- Pt1 Rh1 Ru6 in P-6m2: HSE06 lowest optical phonon at the zone centre (negative if imaginary) 118.3 cm⁻¹
- Ni3 Sb1 in I4/mmm: r2SCAN lowest optical phonon at the zone centre (negative if imaginary) 154.8 cm⁻¹
- Be1 Cd1 Ge2 P4 in I-4: PET-OMAD-S (machine-learned potential) lowest optical phonon at the zone centre (negative if imaginary) 88.53 cm⁻¹
- Au8 Pt3 in C2/m: EAM (force field) lowest optical phonon at the zone centre (negative if imaginary) 35.41 cm⁻¹
- Co4 Nb2 Pt3 in P-3m1: r2SCAN (remark: doubtful) lowest optical phonon at the zone centre (negative if imaginary) 73.59 cm⁻¹
- Co4 In1 Ni1 Se8 in F-43m: r2SCAN lowest optical phonon at the zone centre (negative if imaginary) 93.68 cm⁻¹
- ordered SnS0.5Se0.5, free-standing 2D crystal: LDA lowest optical phonon at the zone centre (negative if imaginary) 50.48 cm⁻¹
- Ag2 Se6 Ti1 V2 in P-31m: MACE-MPA-0 (machine-learned potential) lowest optical phonon at the zone centre (negative if imaginary) -59.35 cm⁻¹
- Ag3 Al6 Co1 Ni2 in Pm: MACE-MPA-0 (machine-learned potential) lowest optical phonon at the zone centre (negative if imaginary) 54.58 cm⁻¹
- Mn1 Pd1 Y1 in Pmma: r2SCAN (remark: not the ground state; doubtful) lowest optical phonon at the zone centre (negative if imaginary) 71.89 cm⁻¹
- ordered Zn0.5Hg0.5S0.5Se0.5 in P3m1, -1.5% biaxial strain in the (10-10) plane: vdW-DF-C09 lowest optical phonon at the zone centre (negative if imaginary) 18.55 cm⁻¹
- oxammite (C2H10N2O5), at 2 GPa: r²SCAN+D3(BJ) lowest optical phonon at the zone centre (negative if imaginary) 67.74 cm⁻¹
- Ta7Ag6 in R-3m: PET-OMAD-S (machine-learned potential) lowest optical phonon at the zone centre (negative if imaginary) 52.40 cm⁻¹
- C3 Ge5 in P-4m2: PBEsol lowest optical phonon at the zone centre (negative if imaginary) -669.0 cm⁻¹, reflectance at 589 nm 35.50 %, refractive index at 589 nm 2.910, extinction coefficient at 589 nm 1.661, refractive index at 193 nm 1.245, extinction coefficient at 193 nm 2.720
- Pb1 Te2 Zn1 in R3m: HSE06+D3 lowest optical phonon at the zone centre (negative if imaginary) 19.59 cm⁻¹
- LiSeO4 in P-1: PBEsol lowest optical phonon at the zone centre (negative if imaginary) 91.92 cm⁻¹, mean electronic relative permittivity 2.983, long-wavelength refractive index (mean over directions) 1.727